Within DFT (PBEsol), Co2Cr4CAs [P-3m1] (on the lattice of Cr4Zn2CAs) is found to have an elastic tensor component C13 of 75.82 GPa, an elastic tensor component C33 of 250.0 GPa, an elastic tensor component C44 of 61.63 GPa, a highest spin moment of any atom of 0.732 μB, a νH of 0.302 and a longitudinal sound speed in the polycrystalline material of 5.337 km s⁻¹.
gold tantalum telluride (Au3TaTe4) [P-42m] (+1% biaxial strain in the (001) plane) was studied in DFT (PBEsol), where its calculated Eg equals 0.00 eV.
ordered SrSe0.25Te0.75 [Cmmm] (+2.4% uniaxial strain along [100], other dimensions held) was studied in DSH, where its calculated Eg equals 2.95 eV.
BiSbTe3 [Cc] was studied in MACE-MPA-0 (machine-learned potential), where its V/N equals 35.6 Å³/atom.
Within DFT (PBEsol), CdTlSbS [R3m] is found to have a lowest q = 0 optical phonon frequency ν_opt (minus sign if imaginary) of 27.25 cm⁻¹.
Ti2Cr2CN3 [Cmm2] (+1.5% uniaxial strain along [001]) was studied in DFT (r2SCAN), where its total magnetic moment per atom equals 0.00 μB/atom.
Within PET-MAD-S 1.6 (machine-learned potential), lanthanum zinc antimonide (La2ZnSb4) [P-4m2] is found to have an E_f of -0.95 eV/atom.
Within hybrid DFT (HSE06), Cd4OS3 [Pmn2_1] (-1.5% uniaxial strain along [100]) is found to have a calculated smallest valence-to-conduction band gap at the same k-point of 1.744 eV, a strain energy per atom of 0.877 meV atom⁻¹ and a longitudinal stress in uniaxial tension (+) or compression (−) of -0.803 GPa.
Sr3Bi2S4Te2 [R-3m] was studied in HSE06+D3(BJ), where its elastic tensor component C13 equals 32.59 GPa, its elastic tensor component C33 equals 67.26 GPa, its elastic tensor component C44 equals 38.96 GPa and its νH equals 0.239.
Within hybrid DFT (HSE06), BaSrCl4 [P4/mmm] is found to have a V/N of 30.9 Å³/atom.
Ta2Nb7 [C2/m] (at 8 GPa) was studied in hybrid DFT (HSE06), where its N(E) within ~0.2 eV of EF equals 1.077 states/eV per atom.
Within SevenNet-l3i5 (machine-learned potential), Pt4AuZn3 intermetallic [I4/mmm] is found to have a bulk modulus B0 of 193 GPa.
Ga3In2P4Sb [Cm] was studied in DFT (PBEsol), where its V/N equals 23.6 Å³/atom.
Within DFT (LDA), Bi2TeI [R-3m] is found to have a V/N of 35.7 Å³/atom.
Cu5Zn2Ga intermetallic [I4/mmm] was studied in MACE-MPA-0 (machine-learned potential), where its lowest q = 0 optical phonon frequency ν_opt (minus sign if imaginary) equals 109.4 cm⁻¹.
ordered AlAs0.875Sb0.125 [I-42m] was studied in SOGGA, where its calculated Eg equals 1.08 eV.